{"compound": "amorphous SiO2 with a surface OH density of 4.1 nm⁻²", "system": "etch step (*O)Si(OH)3 + H2O(g) + H2O(g) → *OH + H2O(g) + Si(OH)4(g) (H2O breaking the last Si-O back bond, with a second H2O as the proton's relay; once the site has reacted with 2 H2O), at the silicon atom originally bound to oxygen at 1.62, 1.63, 1.63 and 1.63 Å, with the 1.63 Å bond being cleaved, 1.45 nm² slab model", "method": "HSE06-D3(BJ)//r2SCAN+rVV10", "remark": "r2SCAN+rVV10 missed its lab check on barriers; one patch of a glass that a learned potential made; one site of one small amorphous model; the saddle may be that of another motion; the surface is metastable, as it has a lower form", "E(TS) − E(adsorbed reactants) [eV]": 1.81, "barrier height relative to the separated reactants [eV]": 0.42, "reverse activation energy relative to the adsorbed products [eV]": 1.31, "overall activation energy (maximum energy rise from any state to any later state, desorption included) [eV]": 2.19}